Computed values

1. gas-phase reaction Sn(N(CH3)2)4 + OH → Sn(CH3NCH2)(N(CH3)2)3 + H2O: ωB97X-D3(BJ) Hirshfeld charge on the Sn in the first product 0.67 e, O-H distance (new bond in the second product) 0.96 Å, O-H Mayer bond order (new bond in the second product) 1.00, Hirshfeld charge on the O in the second product -0.33 e